At the r2SCAN with spin-orbit coupling level, Sr2HfGeO6 (#87) shows a r2SCAN spin splitting at the valence band maximum of 0.000 meV, a Rashba parameter at the VBM (r2SCAN) of 0.00 eV Å, a spin splitting at the bottom of the conduction band with the r2SCAN meta-GGA of 0.000 meV, a r2SCAN Rashba coefficient αR at the CBM of 0.00 eV Å and a r2SCAN VBM valley splitting of 0.000 meV.

At the r2SCAN+rVV10 level, copper chromate (#63) shows a volume per atom of 11.4 Å3/atom.